Computed values

crystal & space group & case & theory & remark & mean velocity of electrons over their first 50 nm at 100 kV/cm [10⁷ cm/s] & electron mobility along the field by Monte Carlo [cm²/(V s)] \\
\hline
MgGeAs2 & I-42d & bands: hse06, direction: fastest, kelvin: 300, field: 100, length: 50, screening: 0.002 & ensemble Monte Carlo (on r2SCAN's valleys corrected by HSE06, with an input set by hand) & with an input chosen by hand & 1.11 & 17000 \\